Simulation summary

compound; symmetry; theory; remark; static dielectric constant ε0; experiment
SrAlSiH; P3m1, no. 156; r2SCAN; -; 17; -
Gd3Y13O24 (gadolinium yttrium oxide); C2, no. 5; r2SCAN and HSE06; -; 13; -
potassium selenate; Pnma, no. 62; r2SCAN; has imaginary modes; 8; -
monoclinic ferric arsenate; -; r2SCAN+U and HSE06; -; 10; -
Ba3(BO3)As; P6_3/mmc, no. 194; r2SCAN; -; 14; -
Sr3SbP; Pnma, no. 62; r2SCAN and r2SCAN+rVV10; -; 17; -
TlHoS2 (thallium holmium sulfide); R-3m, no. 166; r2SCAN and r2SCAN+rVV10; -; 22; -
Cs2MoS4; Pnma; r2SCAN and r2SCAN+rVV10; -; 7; -
ordered Zr0.5Ti0.5O2; P1, no. 1; r2SCAN; -; 29; Zr0.5Ti0.5O2 (Pbcn): static permittivity 42 (microwave range)
Sr2Ni(SeO3)2Cl2; P21/c; r2SCAN+U and HSE06; -; 10; -
MgSnF6; R-3; r2SCAN; -; 5; -
InRuO4 (indium ruthenium oxide); P2_1/c, no. 14; r2SCAN and HSE06; -; 28; -